Simulation summary

formula, symmetry, method, result
orthorhombic Al3GaLa2, Fmmm, r²SCAN, volume-specific absorption cross-section σ_abs/V of a small sphere in H₂O (400–700 nm) 15 μm²/μm³; volume-specific absorption cross-section σ_abs/V of a small sphere in H₂O (700–1350 nm) 5.6 μm²/μm³
tetragonal Ag2MnS4Sr, I-42m, r²SCAN, Vzz(Mn) -0.52 ×10²¹ V/m²; EFG asymmetry parameter η at the Mn site 0.01; magnitude of the Mn quadrupole coupling constant 4.12 MHz; highest Mn NQR frequency 1.24 MHz; Vzz(S) 8.16 ×10²¹ V/m²; EFG asymmetry parameter η at the S site 0.98
CaSb2, Cmcm, r2SCAN+rVV10, mean atoms-in-molecules (AIM) charge on Ca 1.38 e; mean atoms-in-molecules (AIM) charge on Sb -0.69 e
orthorhombic Gd5Sn4, Pnma, r²SCAN, DOS(EF) 0.35 per eV per atom
ScMgPtGa, F-43m, r²SCAN, Bader volume averaged over Sc sites 10.7 Å³; Bader volume averaged over Mg sites 5.6 Å³; Bader volume averaged over Pt sites 30.3 Å³; Bader volume averaged over Ga sites 22.2 Å³
rhombohedral Mn3Na4PaSe8, R-3m, r²SCAN, magnetic moment 0.88 μB per atom
tetragonal Al2ScTi, P4/mmm, r²SCAN, magnitude of the Ti quadrupole coupling constant 14.8 MHz; highest Ti NQR frequency 3.18 MHz; Vzz(Al) -2.34 ×10²¹ V/m²; EFG asymmetry parameter η at the Al site 0.00; magnitude of the Al quadrupole coupling constant 8.31 MHz; highest Al NQR frequency 2.49 MHz
rhombohedral Cl2CuRb, R-3m, HSE06, calculated band gap Eg 4.82 eV